Calculations on the amorphous phase of Mo<sub>45</sub>N<sub>30</sub>O<sub>25</sub> (melt-quenched) with DFT (PBEsol) (remark: a learned potential made the glass) yield a density (ρ) of 7.16 g/cm³.